DFT results

DFT-r2SCAN predicts that interstitial O next to interstitial O in bixbyite In2O3 [Ia-3] (charge -2, C1 symmetry) has a minimum O–O distance at the defect (80-site cell, 1 k-point) of 1.497 Å, a ⟨d(O–In)⟩ over 4 neighbours for the defect's O nearest to In (80-site supercell, one k-point) of 2.145 Å and a total spin moment m_spin of 0 Bohr magnetons.
RPBE at r²SCAN's lattice predicts that the Oᵢ-Al_Ga associate in β-Ga₂O₃ (C1-symmetric configuration at the Ga (CN 6) and O (CN 3) positions, charge 0) has a d(O–O) at the defect (80-site cell, 1 k-point) of 1.466 Å and an average Al–O bond length (4 bonds of the defect Al, 80-site supercell, single k-point) of 1.878 Å.
r²SCAN+rVV10 predicts that an O atom (in HO2; bonded to O, and to Hf of the surface) of reacted H2O2 (split into HO2 (on Hf) and H (on O)) on clean monoclinic HfO₂(001) surface (at a coverage of 0.95/nm²) (remark: the surface is metastable, as it has a lower form; other products may be lower) has an O–O bond length of 1.49 Å, a bond length between adsorbate O and surface Hf of 2.09 Å and a vertical offset Δz from the highest non-H atom of the pre-adsorption surface of 0.2 Å.
r²SCAN+rVV10 gives an O atom (in H2IO3Si; bonded to O and Si) of the adsorbed product of the step O-SiH2I* + O3 → O-SiHI(OOOH)* (earlier: SiH2I2 binds at O-H and loses I as HI) on (101) surface of α-cristobalite SiO₂ with a single-silanol density of 4.9 nm⁻² (at a coverage of 0.61/nm²) (remark: the product may have lower forms) an O–O bond length of 1.46 Å, a d_O-Si of 1.66 Å and a vertical offset Δz from the highest non-H atom of the pre-adsorption surface of 2.3 Å.